| compound | symmetry | case | theory | result |
|---|---|---|---|---|
| cubic InIr2Mg | Fm-3m | - | hybrid DFT (HSE06) | N(E) within ~0.4 eV of EF 0.242 states/eV per atom |
| monoclinic Ge3Nb4Si5Ti4 | Pm | neutral Nb vacancy (V_Nb) (next to 4 Ge, 2 Nb, 4 Si and 2 Ti), 32-atom cell | DFT (PBEsol) | N(E) within ~0.4 eV of EF 0.633 states/eV per atom |
| hexagonal Mo4O3Zr9 | P6_3/mmc | S replacing O (S_O), 1 in 6 | r²SCAN+SOC | N(E) within ~0.4 eV of EF 0.643 states/eV per atom |
| tetragonal NbSi4TaZr4 | P4/m | - | DFT (LDA) | N(E) within ~0.4 eV of EF 0.465 states/eV per atom; formation energy referenced to the P4/mbm phases of Zr2TaSi2 and Zr2NbSi2 -0.274 meV atom⁻¹ |
| monoclinic Hf10PtSb5 | C2 | neutral Sb vacancy (V_Sb) (next to 10 Hf), 32-atom cell | DFT (r2SCAN) | N(E) within ~0.4 eV of EF 0.693 states/eV per atom |
| orthorhombic Al4Ir3Ru3Ti2 | Imm2 | Fe replacing Ir (Fe_Ir) (next to 6 Al, 4 Ir, 2 Ru and 2 Ti), 1 in 6 | DFT (LDA) | N(E) within ~0.4 eV of EF 0.409 states/eV per atom |
| AmP | Fm-3m | - | DFT (PBEsol) | N(E) within ~0.4 eV of EF 2.062 states/eV per atom; spin polarisation near the Fermi level 96.19 %; Voigt–Reuss–Hill shear modulus 52.43 GPa; E_Hill 130.2 GPa; single-crystal elastic constant C11 221.9 GPa; single-crystal elastic constant C12 14.84 GPa |
| rhombohedral Ba5La3S8 | R-3m | - | DFT (r2SCAN) | N(E) within ~0.4 eV of EF 0.346 states/eV per atom |
| tetragonal Rh2SnY | I4/mmm | Ga replacing Sn (Ga_Sn), 1 in 8 | hybrid DFT (HSE06) | N(E) within ~0.4 eV of EF 0.256 states/eV per atom |
| cubic CSnY3 | Pm-3m | - | AM05 | N(E) within ~0.4 eV of EF 0.432 states/eV per atom |
| triclinic Br2Nb6Pd3S16 | P1 | middle pair | DFT (r2SCAN) | N(E) within ~0.4 eV of EF 0.214 states/eV per atom |
| orthorhombic CHf3P | Cmcm | - | HSEsol | N(E) within ~0.4 eV of EF 0.295 states/eV per atom |